DFT results

A (100) slab of Ta$_{6}$Ru$_{5}$Rh (about 12 Å thick ({110} on the underlying tetragonal axes), with Mn for the outermost Ru) was studied in DFT-PBEsol, where its computed electronic band gap equals 0.00 eV.

A (110) film of TiAg2Al (about 8 Å thick, with W for the outermost Ti) was studied in DFT-PBEsol, where its computed electronic band gap equals 0.00 eV.

Within DFT-HSE06, Zr$_{6}$RuSi$_{2}$ (space group P$\bar{6}$2m) is found to have a computed electronic band gap of 0.00 eV.

Within DFT-HSE06, the (10$\bar{1}$0) Pd$_{2}$NiTe$_{6}$ surface (space group P$\bar{3}$1m) (6.0 Å film) is found to have a computed electronic band gap of 0.00 eV.